{"formula": "quartz (silica)", "sg": "P3₂21", "case": "F–Ge complex (F_O–Ge_Si), charge 0, C1 symmetry", "xc": "HSE06 at r2SCAN's lattice", "length of the defect's F-Si bond [angstrom]": 1.570}
{"formula": "4H-silicon carbide", "sg": "P6₃mc", "case": "F–P complex (F_C–P_Si), 4H polytype, charge 0, C1 symmetry", "xc": "r2SCAN", "defect bond length d_F-Si (shortest) [angstrom]": 1.610, "mean P–C distance (defect P to 3 C neighbours) [angstrom]": 1.857, "total spin moment m_spin [μB]": 0}
{"formula": "silicon (Si)", "case": "Pt–F complex (Pt_Si–Fᵢ), charge +1, Cs but nearly C3v symmetry", "xc": "PBEsol at r2SCAN's lattice", "remark": "further local modes may be missing", "length of the F–Si bond at the defect center in a supercell of 64 lattice sites with single-k-point sampling [angstrom]": 1.641}